Calculated properties

GGA-PBEsol gives AgNaCs2F6 (space group Fm-3m, no. 225) a mean atomic volume of 17.2 Å^3/atom. HSE06+D3 predicts that C10H6Cl2N2S2 (space group P-1) (at 1 GPa) has a theoretical E_gap of 3.32 eV.